{"compound": "an isolated pair of neutral Li and Ga atoms", "system": "lowest electronic state found, relative to the separate atoms", "method": "scalar-relativistic Hartree-Fock", "remark": "not checked against measurements", "interaction energy (0.3 Å apart) [eV]": 770.0, "interaction energy (0.35 Å apart) [eV]": 530.9, "interaction energy (0.4 Å apart) [eV]": 383.3, "interaction energy (0.45 Å apart) [eV]": 286.3, "interaction energy (0.5 Å apart) [eV]": 218.2, "interaction energy (0.6 Å apart) [eV]": 129.1}
{"compound": "pair of neutral Cr and Zn atoms in vacuum", "system": "lowest state found, E(AB) − E(A) − E(B)", "method": "scalar-relativistic MP2", "remark": "not checked against measurements", "interaction energy (0.25 Å apart) [eV]": 7781.3, "interaction energy (0.3 Å apart) [eV]": 5035.2, "interaction energy (0.35 Å apart) [eV]": 3443.9, "interaction energy (0.4 Å apart) [eV]": 2444.5, "interaction energy (0.45 Å apart) [eV]": 1690.5, "interaction energy (0.5 Å apart) [eV]": 1187.3}
{"compound": "pair of neutral Se atoms in vacuum", "system": "lowest state found, E(AB) − E(A) − E(B)", "method": "scalar-relativistic PBE0", "remark": "not checked against measurements", "interaction energy (0.25 Å apart) [eV]": 11673.6, "interaction energy (0.3 Å apart) [eV]": 7521.7, "interaction energy (0.35 Å apart) [eV]": 5023.3, "interaction energy (0.4 Å apart) [eV]": 3514.0, "interaction energy (0.45 Å apart) [eV]": 2506.4, "interaction energy (0.5 Å apart) [eV]": 1829.6}
{"compound": "an isolated pair of neutral H and B atoms", "system": "lowest electronic state found, relative to the separate atoms", "method": "scalar-relativistic LDA", "remark": "not checked against measurements", "interaction energy (0.05 Å apart) [eV]": 1126.9, "interaction energy (0.07 Å apart) [eV]": 734.3, "interaction energy (0.1 Å apart) [eV]": 453.3, "interaction energy (0.125 Å apart) [eV]": 330.2, "interaction energy (0.15 Å apart) [eV]": 252.7, "interaction energy (0.2 Å apart) [eV]": 162.3}
{"compound": "pair of neutral Li and Au atoms in vacuum", "system": "lowest state found, E(AB) − E(A) − E(B)", "method": "scalar-relativistic CCSD(T)", "remark": "not checked against measurements", "interaction energy (0.125 Å apart) [eV]": 9757.6, "interaction energy (0.15 Å apart) [eV]": 6925.0, "interaction energy (0.2 Å apart) [eV]": 3828.0, "interaction energy (0.25 Å apart) [eV]": 2347.1, "interaction energy (0.3 Å apart) [eV]": 1546.2, "interaction energy (0.35 Å apart) [eV]": 1060.0}
{"compound": "pair of neutral Zr and Cd atoms in vacuum", "system": "lowest state found, E(AB) − E(A) − E(B)", "method": "scalar-relativistic CCSD(T)", "remark": "not checked against measurements", "interaction energy (0.45 Å apart) [eV]": 3807.3, "interaction energy (0.5 Å apart) [eV]": 2787.4, "interaction energy (0.6 Å apart) [eV]": 1603.1, "interaction energy (0.7 Å apart) [eV]": 957.7, "interaction energy (0.8 Å apart) [eV]": 569.1, "interaction energy (0.9 Å apart) [eV]": 344.4}
{"compound": "pair of neutral C and Zr atoms in vacuum", "system": "lowest state found, E(AB) − E(A) − E(B)", "method": "scalar-relativistic r2SCAN", "remark": "not checked against measurements; r2SCAN's free Zr atom has a configuration that isn't the lowest in CCSD(T)", "interaction energy (0.7 Å apart) [eV]": 182.2, "interaction energy (0.8 Å apart) [eV]": 107.1, "interaction energy (0.9 Å apart) [eV]": 62.06, "interaction energy (1 Å apart) [eV]": 35.03, "interaction energy (1.1 Å apart) [eV]": 18.50, "interaction energy (1.2 Å apart) [eV]": 8.452}
{"compound": "an isolated pair of neutral Fe and Ag atoms", "system": "lowest electronic state found, relative to the separate atoms", "method": "scalar-relativistic r2SCAN", "remark": "not checked against measurements", "interaction energy (0.7 Å apart) [eV]": 568.3, "interaction energy (0.8 Å apart) [eV]": 331.5, "interaction energy (0.9 Å apart) [eV]": 202.8, "interaction energy (1 Å apart) [eV]": 128.1, "interaction energy (1.1 Å apart) [eV]": 82.44, "interaction energy (1.2 Å apart) [eV]": 52.96}
{"compound": "pair of neutral Cl and Ar atoms in vacuum", "system": "lowest state found, E(AB) − E(A) − E(B)", "method": "scalar-relativistic PBE0", "remark": "not checked against measurements", "interaction energy (0.15 Å apart) [eV]": 10760.7, "interaction energy (0.2 Å apart) [eV]": 6180.4, "interaction energy (0.25 Å apart) [eV]": 3927.6, "interaction energy (0.3 Å apart) [eV]": 2720.6, "interaction energy (0.35 Å apart) [eV]": 1894.3, "interaction energy (0.4 Å apart) [eV]": 1344.0}
{"compound": "pair of neutral H and Ga atoms in vacuum", "system": "lowest state found, E(AB) − E(A) − E(B)", "method": "scalar-relativistic LDA", "remark": "not checked against measurements", "interaction energy (0.25 Å apart) [eV]": 414.3, "interaction energy (0.3 Å apart) [eV]": 267.4, "interaction energy (0.35 Å apart) [eV]": 180.1, "interaction energy (0.4 Å apart) [eV]": 126.1, "interaction energy (0.45 Å apart) [eV]": 91.33, "interaction energy (0.5 Å apart) [eV]": 67.93}
{"compound": "an isolated pair of neutral Cs and W atoms", "system": "lowest electronic state found, relative to the separate atoms", "method": "scalar-relativistic r2SCAN", "remark": "not checked against measurements; lacks spin-orbit coupling, which matters here", "interaction energy (2 Å apart) [eV]": 5.523, "interaction energy (2.2 Å apart) [eV]": 2.134, "interaction energy (2.4 Å apart) [eV]": 0.570, "interaction energy (2.6 Å apart) [eV]": -0.234, "interaction energy (2.8 Å apart) [eV]": -0.680}
{"compound": "pair of neutral Mo and Tc atoms in vacuum", "system": "lowest state found, E(AB) − E(A) − E(B)", "method": "scalar-relativistic Hartree-Fock", "remark": "not checked against measurements", "interaction energy (0.3 Å apart) [eV]": 10734.6, "interaction energy (0.35 Å apart) [eV]": 7328.6, "interaction energy (0.4 Å apart) [eV]": 5176.2, "interaction energy (0.45 Å apart) [eV]": 3630.7, "interaction energy (0.5 Å apart) [eV]": 2622.5, "interaction energy (0.6 Å apart) [eV]": 1484.0}
{"compound": "pair of neutral Ge and Ir atoms in vacuum", "system": "lowest state found, E(AB) − E(A) − E(B)", "method": "scalar-relativistic r2SCAN", "remark": "not checked against measurements; lacks spin-orbit coupling, which matters here", "interaction energy (1 Å apart) [eV]": 186.4, "interaction energy (1.1 Å apart) [eV]": 116.1, "interaction energy (1.2 Å apart) [eV]": 71.21, "interaction energy (1.3 Å apart) [eV]": 42.98, "interaction energy (1.4 Å apart) [eV]": 25.02, "interaction energy (1.5 Å apart) [eV]": 13.54}
{"compound": "pair of neutral Cl and Sn atoms in vacuum", "system": "lowest state found, E(AB) − E(A) − E(B)", "method": "scalar-relativistic LDA", "remark": "not checked against measurements", "interaction energy (1.2 Å apart) [eV]": 58.79, "interaction energy (1.3 Å apart) [eV]": 38.38, "interaction energy (1.4 Å apart) [eV]": 24.11, "interaction energy (1.5 Å apart) [eV]": 14.21, "interaction energy (1.6 Å apart) [eV]": 7.411, "interaction energy (1.8 Å apart) [eV]": -0.217}
{"compound": "pair of neutral Ti and V atoms in vacuum", "system": "lowest state found, E(AB) − E(A) − E(B)", "method": "scalar-relativistic MP2", "remark": "not checked against measurements; far from CCSD(T), as second order isn't enough", "interaction energy (1.1 Å apart) [eV]": 29.71, "interaction energy (1.2 Å apart) [eV]": 14.02, "interaction energy (1.3 Å apart) [eV]": 5.644, "interaction energy (1.4 Å apart) [eV]": -1.449}
{"compound": "pair of neutral Ga and Re atoms in vacuum", "system": "lowest state found, E(AB) − E(A) − E(B)", "method": "scalar-relativistic Hartree-Fock", "remark": "not checked against measurements; lacks spin-orbit coupling, which matters here", "interaction energy (1 Å apart) [eV]": 176.7, "interaction energy (1.1 Å apart) [eV]": 113.7, "interaction energy (1.2 Å apart) [eV]": 74.33, "interaction energy (1.3 Å apart) [eV]": 49.56, "interaction energy (1.4 Å apart) [eV]": 32.59, "interaction energy (1.5 Å apart) [eV]": 21.51}
{"compound": "pair of neutral Cd and Xe atoms in vacuum", "system": "lowest state found, E(AB) − E(A) − E(B)", "method": "scalar-relativistic r2SCAN", "remark": "not checked against measurements", "interaction energy (3.75 Å apart) [eV]": 0.025}
{"compound": "pair of neutral Co and Rh atoms in vacuum", "system": "lowest state found, E(AB) − E(A) − E(B)", "method": "scalar-relativistic CCSD(T)", "remark": "not checked against measurements; less sure, as one determinant describes the pair poorly", "interaction energy (1.3 Å apart) [eV]": 23.30, "interaction energy (1.4 Å apart) [eV]": 13.13, "interaction energy (1.6 Å apart) [eV]": 3.363, "interaction energy (1.8 Å apart) [eV]": -0.790, "interaction energy (2 Å apart) [eV]": -1.954}
{"compound": "pair of neutral H and Ar atoms in vacuum", "system": "lowest state found, E(AB) − E(A) − E(B)", "method": "scalar-relativistic PBE0", "remark": "not checked against measurements", "interaction energy (1.2 Å apart) [eV]": 3.611, "interaction energy (1.3 Å apart) [eV]": 2.721, "interaction energy (1.4 Å apart) [eV]": 2.063, "interaction energy (1.5 Å apart) [eV]": 1.566, "interaction energy (1.6 Å apart) [eV]": 1.189, "interaction energy (1.8 Å apart) [eV]": 0.683}
{"compound": "pair of neutral Ga and Tl atoms in vacuum", "system": "lowest state found, E(AB) − E(A) − E(B)", "method": "scalar-relativistic r2SCAN", "remark": "not checked against measurements; lacks spin-orbit coupling, which matters here", "interaction energy (1.1 Å apart) [eV]": 132.8, "interaction energy (1.2 Å apart) [eV]": 83.73, "interaction energy (1.3 Å apart) [eV]": 53.20, "interaction energy (1.4 Å apart) [eV]": 33.92, "interaction energy (1.5 Å apart) [eV]": 21.56, "interaction energy (1.6 Å apart) [eV]": 13.55}
{"compound": "pair of neutral H and Fe atoms in vacuum", "system": "lowest state found, E(AB) − E(A) − E(B)", "method": "scalar-relativistic Hartree-Fock", "remark": "not checked against measurements", "interaction energy (0.25 Å apart) [eV]": 396.8, "interaction energy (0.3 Å apart) [eV]": 261.5, "interaction energy (0.35 Å apart) [eV]": 176.9, "interaction energy (0.4 Å apart) [eV]": 122.7, "interaction energy (0.45 Å apart) [eV]": 87.11, "interaction energy (0.5 Å apart) [eV]": 63.30}
{"compound": "pair of neutral B and Fe atoms in vacuum", "system": "lowest state found, E(AB) − E(A) − E(B)", "method": "scalar-relativistic CCSD(T)", "remark": "not checked against measurements", "interaction energy (0.1 Å apart) [eV]": 9350.3, "interaction energy (0.125 Å apart) [eV]": 6534.9, "interaction energy (0.15 Å apart) [eV]": 4781.4, "interaction energy (0.2 Å apart) [eV]": 2758.6, "interaction energy (0.25 Å apart) [eV]": 1699.2, "interaction energy (0.3 Å apart) [eV]": 1106.4}
{"compound": "pair of neutral As and Xe atoms in vacuum", "system": "lowest state found, E(AB) − E(A) − E(B)", "method": "scalar-relativistic ωB97M-V", "remark": "not checked against measurements", "interaction energy (3.5 Å apart) [eV]": 0.066, "interaction energy (3.75 Å apart) [eV]": 0.011}
{"compound": "pair of neutral Te and Ir atoms in vacuum", "system": "lowest state found, E(AB) − E(A) − E(B)", "method": "scalar-relativistic r2SCAN", "remark": "not checked against measurements; lacks spin-orbit coupling, which matters here", "interaction energy (2 Å apart) [eV]": -1.266, "interaction energy (2.2 Å apart) [eV]": -3.437}
{"compound": "pair of neutral I and Ba atoms in vacuum", "system": "lowest state found, E(AB) − E(A) − E(B)", "method": "scalar-relativistic CCSD(T)", "remark": "not checked against measurements", "interaction energy (1 Å apart) [eV]": 353.3, "interaction energy (1.1 Å apart) [eV]": 242.6, "interaction energy (1.2 Å apart) [eV]": 171.0, "interaction energy (1.3 Å apart) [eV]": 122.3, "interaction energy (1.4 Å apart) [eV]": 87.96, "interaction energy (1.5 Å apart) [eV]": 63.57}
{"compound": "pair of neutral Se and Ag atoms in vacuum", "system": "lowest state found, E(AB) − E(A) − E(B)", "method": "scalar-relativistic MP2", "remark": "not checked against measurements", "interaction energy (1.6 Å apart) [eV]": 8.905, "interaction energy (1.8 Å apart) [eV]": 1.843, "interaction energy (2 Å apart) [eV]": -0.974, "interaction energy (2.2 Å apart) [eV]": -1.932}
{"compound": "an isolated pair of neutral As and Y atoms", "system": "lowest electronic state found, relative to the separate atoms", "method": "scalar-relativistic LDA", "remark": "not checked against measurements", "interaction energy (2.2 Å apart) [eV]": -3.684}
{"compound": "pair of neutral Ru and Au atoms in vacuum", "system": "lowest state found, E(AB) − E(A) − E(B)", "method": "scalar-relativistic Hartree-Fock", "remark": "not checked against measurements", "interaction energy (0.9 Å apart) [eV]": 431.7, "interaction energy (1 Å apart) [eV]": 264.1, "interaction energy (1.1 Å apart) [eV]": 165.5, "interaction energy (1.2 Å apart) [eV]": 106.2, "interaction energy (1.3 Å apart) [eV]": 69.94, "interaction energy (1.4 Å apart) [eV]": 46.61}
{"compound": "pair of neutral Na and Os atoms in vacuum", "system": "lowest state found, E(AB) − E(A) − E(B)", "method": "scalar-relativistic LDA", "remark": "not checked against measurements; lacks spin-orbit coupling, which matters here", "interaction energy (0.9 Å apart) [eV]": 147.5, "interaction energy (1 Å apart) [eV]": 93.73, "interaction energy (1.1 Å apart) [eV]": 59.30, "interaction energy (1.2 Å apart) [eV]": 37.63, "interaction energy (1.3 Å apart) [eV]": 23.80, "interaction energy (1.4 Å apart) [eV]": 14.99}
{"compound": "pair of neutral H and W atoms in vacuum", "system": "lowest state found, E(AB) − E(A) − E(B)", "method": "scalar-relativistic LDA", "remark": "not checked against measurements; lacks spin-orbit coupling, which matters here", "interaction energy (1 Å apart) [eV]": 7.292, "interaction energy (1.1 Å apart) [eV]": 3.070, "interaction energy (1.2 Å apart) [eV]": 0.355, "interaction energy (1.3 Å apart) [eV]": -1.365, "interaction energy (1.4 Å apart) [eV]": -2.414}
{"compound": "an isolated pair of neutral Ne and Cl atoms", "system": "lowest electronic state found, relative to the separate atoms", "method": "scalar-relativistic r2SCAN", "remark": "not checked against measurements", "interaction energy (0.4 Å apart) [eV]": 818.9, "interaction energy (0.45 Å apart) [eV]": 623.7, "interaction energy (0.5 Å apart) [eV]": 479.7, "interaction energy (0.6 Å apart) [eV]": 271.3, "interaction energy (0.7 Å apart) [eV]": 154.9, "interaction energy (0.8 Å apart) [eV]": 91.86}
{"compound": "pair of neutral He and Rb atoms in vacuum", "system": "lowest state found, E(AB) − E(A) − E(B)", "method": "scalar-relativistic MP2", "remark": "not checked against measurements", "interaction energy (0.7 Å apart) [eV]": 77.06, "interaction energy (0.8 Å apart) [eV]": 51.49, "interaction energy (0.9 Å apart) [eV]": 36.01, "interaction energy (1 Å apart) [eV]": 25.85, "interaction energy (1.1 Å apart) [eV]": 18.73, "interaction energy (1.2 Å apart) [eV]": 13.55}